| Compound | Symmetry | System | Theory | Remark | Total energy minus that of the run with ferromagnetic starting moments [meV per Ni atom] |
|---|---|---|---|---|---|
| Ni₂MgO₅ | Cmcm | AFM stacking of FM (110) layers | GAM | doubtful: it includes the strain energy of another functional's geometry | -11.73 |